Calculated properties

tetragonal BaTe2(100) with a β′-TaRu(110) overlayer, fit 2 by r2SCAN+rVV10 with HSE06 band edges (remark: this method failed a lab check: a barrier's change between two metals on one substrate) => E_c − E_F at the interface 0.762 eV, E_F − E_v at the interface 0.318 eV
wolframite-type NiWO4(010) with a monoclinic MgWO4(010) overlayer by r2SCAN+rVV10 with HSE06 band edges => valence band offset of MgWO4 with respect to NiWO4 -0.743 eV, conduction band offset of MgWO4 with respect to NiWO4 0.184 eV
rhombohedral NaInSe2(10-14)/defect chalcopyrite ZnIn2Se4(001), fit 2 by r2SCAN+rVV10 => W_sep 0.689 J/m2, minimum atom–atom distance between film and substrate 2.69 Å, dipole-induced potential shift at the interface -0.643 eV
orthorhombic Mo2C(101)/rhombohedral NaYS2(0001) by r2SCAN+rVV10 (remark: this method failed a lab check: work of separation) => W_sep 1.07 J/m2
orthorhombic AuSn4(010)/monoclinic ZrO2(11-1) by r2SCAN+rVV10 => minimum atom–atom distance between film and substrate 2.13 Å, dipole-induced potential shift at the interface 0.503 eV
monoclinic As2Se3(010)/orthorhombic SnS(100) by r2SCAN+rVV10 => W_sep 0.344 J/m2, minimum atom–atom distance between film and substrate 3.36 Å, dipole-induced potential shift at the interface -0.0185 eV
orthorhombic ScSi(010)/antifluorite Ir2P(110) by r2SCAN+rVV10 => W_sep 3.93 J/m2, minimum atom–atom distance between film and substrate 2.37 Å, work function difference (ScSi minus Ir2P) -2.50 eV
F-43m ZnTe(110) on Fm-3m CaF2(110) by r2SCAN+rVV10 => W_sep 0.252 J/m2, minimum atom–atom distance between film and substrate 1.94 Å, dipole-induced potential shift at the interface 1.90 eV
tetragonal Cu2HgGeS4(110)/rhombohedral LaAlO3(11-20), fit 2 by r2SCAN+rVV10 => W_sep 0.839 J/m2, minimum atom–atom distance between film and substrate 1.87 Å, dipole-induced potential shift at the interface 0.119 eV
hexagonal Ta4AlC3(0001)/rhombohedral Ga2O3(01-12), fit 2 by r2SCAN+rVV10 => minimum atom–atom distance between film and substrate 2.13 Å, dipole-induced potential shift at the interface 0.863 eV
ordered Mg0.5Zn0.5S (space group I-42d) by r²SCAN => magnetic moment 0.0 μB per atom
hexagonal WSe2(0001) with a hexagonal AcCl3(10-10) overlayer by r2SCAN+rVV10 with HSE06 band edges => valence band offset of AcCl3 with respect to WSe2 -3.52 eV, conduction band offset of AcCl3 with respect to WSe2 1.34 eV